DFT results

Crystal	System	Theory	Remark	Result
α-cristobalite SiO$_2$(101) slab terminated by 4.9 single Si–OH groups per nm² of surface	etch step (*O)3SiF + CHF3(g) → (*O)2SiF2 + *OCHF2 (CHF3 breaking the Si-O back bond), simulation box with 1.63 nm² in-plane area	RPBE//r2SCAN+rVV10	r2SCAN+rVV10 missed its lab check on barriers	E(TS) − E(adsorbed reactants) 3.08 eV; transition-state energy relative to the separated reactants 3.16 eV; backward activation energy E$_a$,b 1.86 eV; overall energy barrier (largest rise from any state to a later one) 3.16 eV
otherwise bare Si(001)-(2×1)	reaction AsH2* → AsH* + H* (decomposition of an adsorbed fragment; the group's H moves to a surface Si atom that is two bonds from its site, and its As atom bonds to a surface Si atom that is two bonds from its site) at the two atoms of one dimer (Si-AsH2 and Si-H), slab model with a 2.36 nm² lateral cell	HSE06-D3(BJ)//r2SCAN+rVV10	r2SCAN+rVV10 missed its lab check on barriers; a bare dimer is flat rather than buckled in some state; a spin crossing wasn't calculated	energy barrier 0.84 eV